DFT results

Task: estimate the PBEsol result for a neutral Ca vacancy in Ca2Zn2SiGe (P-6m2) (24-atom cell).
Answer: D(E) averaged from about 0.4 eV below to about 0.4 eV above EF 0.381 states/eV per atom

Q: What does optPBE-vdW give for a neutral vacant B site (Va_B) in hexagonal Ni7B3 (P6_3mc) (40 atoms/cell)?
A: The D(E) averaged from about 0.4 eV below to about 0.4 eV above EF is 0.693 states/eV per atom.

Task: estimate the r2SCAN result for the (11-20) facet of hexagonal tantalum digermanide (TaGe2) (P6_222) (4.1 Å thick).
Answer: γ_surf 1.43 J m-2

Q: What does r2SCAN+D4 give for the orthorhombic CsK2Br3(010) surface (Immm) (3.4 Å thick)?
A: The calculated lowest direct bandgap is 5.009 eV.

Task: estimate the vdW-DF-C09 result for a neutral vacant S site (Va_S) (next to 1 S) in a sheet of AsS2 (30 atoms/cell).
Answer: valence band maximum below the vacuum level 5.39 eV

Task: estimate the r2SCAN result for Al substituting for As (site 2 of 2) in Sc8As3Se4 (C2/m) (1 in 6).
Answer: a 10.85 Å, b lattice parameter 10.86 Å, lattice constant c 7.663 Å, doped-site bond distance d_avg, averaged over the 6 nearest neighbours 2.739 Å and volumetric strain based on volume per atom 0.773 %

Task: estimate the PBEsol result for Ge substituting for B in Ba2AgB2O6 (C2/m) (1 in 6) (remark: doubtful: the average over energy may be far from the value at the Fermi level itself, and can even change the other way).
Answer: D(E) averaged from about 0.4 eV below to about 0.4 eV above EF 0.127 states/eV per atom

Task: estimate the r2SCAN result for a neutral vacant Cs site (Va_Cs) in tetragonal Cs2TcBr4I2 (I4/mmm) (36 atoms/cell) (remark: doubtful: a missing or small moment may come from starting with too little spin, or none).
Answer: D(E) averaged from about 0.4 eV below to about 0.4 eV above EF 0.843 states/eV per atom